1. LiNbO3-type O3PbZn in R3c: HSE06 + spin-orbit coupling undoped Seebeck coefficient with scattering by density of states (900 K) -584 μV/K
2. monoclinic HgSe3Zn2 in Cc: HSE06 + spin-orbit coupling undoped Seebeck coefficient with scattering by density of states (900 K) -731 μV/K